Simulation summary

Formula & Case & Method & Remark & Result \\
\hline
Rh(acac)3 → Rh(CH$_{3}$C(O)CHC(CH$_{2}$)O)(acac)2 + H (reactant and products adsorbed on Rh(100)) & acac: acetylacetonate & harmonic transition-state theory on optB88-vdW//rev-vdW-DF2 & the same calculation in rev-vdW-DF2 missed its lab check on barriers & 200 °C forward rate constant, log10(k/s⁻¹) 9.2; 300 °C forward rate constant, log10(k/s⁻¹) 9.8; 400 °C forward rate constant, log10(k/s⁻¹) 10.3; log10 of the reverse reaction rate per site in s⁻¹ at unit coverages and 300 °C -6.2; common logarithm of the reaction probability per molecule striking the surface from the gas at 300 °C 0.0 \\
dissociation of adsorbed N$_{2}$H$_{4}$ into adsorbed NH$_{2}$NH and H on Ru(10-15) at an EtCp precoverage of 1.8 nm⁻² & periodic surface cell of 1.69 square nanometres & harmonic transition-state theory on optB88-vdW//rev-vdW-DF2 & the same calculation in rev-vdW-DF2 missed its lab check on clean surfaces' barriers & 200 °C forward rate constant, log10(k/s⁻¹) 8.1; 300 °C forward rate constant, log10(k/s⁻¹) 9.0; 400 °C forward rate constant, log10(k/s⁻¹) 9.6; log10 of the reverse reaction rate per site in s⁻¹ at unit coverages and 300 °C 1.4 \\
the reaction cyclo[CH2CH2CHCHCH2CHCHCH]* + O* → cyclo[CCH2CH2CHCHCHCH2CH]* + OH* on Ir(100) & - & harmonic transition-state theory on rev-vdW-DF2 & this method missed its lab check on barriers & log10(k$_{f}$/s⁻¹) at 200 °C, per site at unit coverages 7.1; log10(k$_{f}$/s⁻¹) at 300 °C, per site at unit coverages 8.1; log10(k$_{f}$/s⁻¹) at 400 °C, per site at unit coverages 8.8; log10 of the reverse reaction rate per site in s⁻¹ at unit coverages and 300 °C 6.5 \\